formula  space group  system  method  remark  reaction energy for O₂ release in the random phase approximation [eV per molecule]
Pb2HfO6  P42/mnm  reaction: release_O2  the RPA on a reaction (on r2SCAN's orbitals, with some energies from r2SCAN)  from its rivals and with the correction of another form of a product  0.36